DFT results

monoclinic barium nickel iron oxide (BaNi3FeO8) in C2/m, 300 K / r²SCAN+U / median group velocity v_g of the heat carriers in the direction of maximum thermal conductivity 3.3 km s⁻¹ / median relaxation time τ of the heat carriers in the direction of maximum thermal conductivity 5.5 ps
trigonal silver platinum selenide (AgPt2Se3) in P-3m1, 300 K / DFT (r2SCAN) / median group velocity v_g of the heat carriers in the direction of maximum thermal conductivity 1.3 km s⁻¹ / median relaxation time τ of the heat carriers in the direction of maximum thermal conductivity 10 ps